Task: estimate the r2SCAN result for MgSnP2O7 (space group P-1).
Answer: minimum phosphorus–oxygen bond distance d$_{min}$ 1.51 Å, minimum magnesium–oxygen bond distance d$_{min}$ 2.00 Å and minimum tin–oxygen bond distance d$_{min}$ 2.11 Å

Q: What does r2SCAN give for Gd5Rh3 (space group P63/mcm)?
A: The minimum gadolinium–rhodium bond distance d$_{min}$ is 2.86 Å.

Q: What does r2SCAN+rVV10 give for Ba$_{4}$TaAs$_{4}$ (space group P4$_{2}$/nmc)?
A: The minimum tantalum–arsenic bond distance d$_{min}$ is 2.48 Å and the minimum barium–arsenic bond distance d$_{min}$ is 3.36 Å.

Q: What does r2SCAN+rVV10 give for BaAgTaSe$_{4}$ (space group P2$_{1}$/m)?
A: The minimum tantalum–selenium bond distance d$_{min}$ is 2.38 Å, the minimum silver–selenium bond distance d$_{min}$ is 2.61 Å and the minimum barium–selenium bond distance d$_{min}$ is 3.26 Å.

Task: estimate the r2SCAN+U result for CaMo2O4 (space group Cmcm).
Answer: minimum molybdenum–oxygen bond distance d$_{min}$ 2.08 Å and minimum calcium–oxygen bond distance d$_{min}$ 2.27 Å

Q: What does r2SCAN+rVV10 give for PSI (space group P2$_{1}$2$_{1}$2$_{1}$)?
A: The minimum phosphorus–sulfur bond distance d$_{min}$ is 2.12 Å and the minimum phosphorus–iodine bond distance d$_{min}$ is 2.51 Å.

Q: What does r2SCAN give for Sc$_{2}$Co$_{3}$Pd (space group P6$_{3}$/mmc)?
A: The shortest Co–Co bond length is 2.36 Å, the minimum cobalt–palladium bond distance d$_{min}$ is 2.62 Å and the minimum scandium–cobalt bond distance d$_{min}$ is 2.84 Å.

Q: What does r2SCAN+U+rVV10 give for Li2FeI4 (space group P-42m)?
A: The minimum iron–iodine bond distance d$_{min}$ is 2.67 Å and the minimum lithium–iodine bond distance d$_{min}$ is 2.74 Å.

Task: estimate the r2SCAN result for Ni$_{4}$BP (space group C2/c).
Answer: minimum nickel–boron bond distance d$_{min}$ 2.08 Å and minimum nickel–phosphorus bond distance d$_{min}$ 2.23 Å

Q: What does r2SCAN give for Ag3Rh(PO4)2 (space group C2/m)?
A: The minimum phosphorus–oxygen bond distance d$_{min}$ is 1.52 Å, the minimum rhodium–oxygen bond distance d$_{min}$ is 2.04 Å and the minimum silver–oxygen bond distance d$_{min}$ is 2.21 Å.

Q: What does r2SCAN give for Fr3(B12H12)Br (space group R-3m)?
A: The minimum boron–hydrogen bond distance d$_{min}$ is 1.20 Å, the minimum francium–hydrogen bond distance d$_{min}$ is 3.19 Å and the minimum hydrogen–bromine bond distance d$_{min}$ is 3.62 Å.

Q: What does r2SCAN give for TiMnFeGe (space group F$\bar{4}$3m)?
A: The minimum manganese–germanium bond distance d$_{min}$ is 2.61 Å, the minimum titanium–iron bond distance d$_{min}$ is 2.61 Å and the minimum titanium–manganese bond distance d$_{min}$ is 2.61 Å.

Task: estimate the r2SCAN result for MoRh$_{5}$Pt$_{2}$ (space group Pbam).
Answer: minimum molybdenum–rhodium bond distance d$_{min}$ 2.65 Å and minimum rhodium–platinum bond distance d$_{min}$ 2.68 Å

Q: What does r2SCAN give for LaMn$_{2}$P$_{2}$ (space group I4/mmm)?
A: The minimum manganese–phosphorus bond distance d$_{min}$ is 2.41 Å and the minimum lanthanum–phosphorus bond distance d$_{min}$ is 3.20 Å.

Task: estimate the r2SCAN result for Pt$_{9}$GaAl$_{2}$ (space group P4/mmm).
Answer: minimum platinum–aluminum bond distance d$_{min}$ 2.73 Å, shortest Pt–Pt bond length 2.74 Å and minimum platinum–gallium bond distance d$_{min}$ 2.75 Å

Task: estimate the r2SCAN+rVV10 result for C3H8NNaO6S (space group P21/c).
Answer: minimum oxygen–hydrogen bond distance d$_{min}$ 0.97 Å, minimum nitrogen–hydrogen bond distance d$_{min}$ 1.03 Å, minimum carbon–hydrogen bond distance d$_{min}$ 1.09 Å, minimum carbon–oxygen bond distance d$_{min}$ 1.26 Å, minimum oxygen–sulfur bond distance d$_{min}$ 1.46 Å and minimum sodium–oxygen bond distance d$_{min}$ 2.29 Å